Calculated properties

1. SiO₂(101) (α-cristobalite, single SiOH: 4.9 nm⁻²), N atom (in C11H24N3Zr; bonded to H, 2 C and Zr; donating an H bond to O) of reacted ZrCp(NMe2)3 (turned into C11H24N3Zr (with H from the slab, on O)), surface coverage 0.61 nm⁻²: HSE06 ΔSCF on r2SCAN+rVV10 geometries (remark: not checked against measurements; other products may be lower) core-level N 1s binding-energy shift (relative to N bonded to 2 C and Zr in gaseous ZrCp(NMe2)3) 2.83 eV
2. beta-silicon nitride, Sc atom occupying a Si lattice site, charge -1, atom: N with 2 Si at 1.66 to 1.67 Å and 1 Sc at 1.99 Å, 2.0 Å from the defect: PBEsol ΔSCF on r2SCAN geometries (remark: such values missed their lab check) core-level N 1s binding-energy shift (relative to the same site in the perfect crystal) -1.80 eV, core-level N 1s binding-energy shift (relative to the mean over N's sites in the perfect crystal) -1.71 eV